Calculated properties

α-cristobalite SiO2(101) with a single-silanol density of 4.9 nm⁻², band of the Si-O stretch of OH bonded to Si (mixed with the bend of OH bonded to Si; motion of the slab's own bonds; the highest in wavenumber of 3 such; one mode per cell) at the reacting site after the step O-HfBr3* + H → O-HfBr2* + HBr (earlier: HfBr4 binds at O-H and loses Br as HBr), computational cell 1.6 nm² in area by PBEsol (remark: the product may have lower forms) -> mean bond length ⟨r⟩ of the stretching bonds 1.628 Å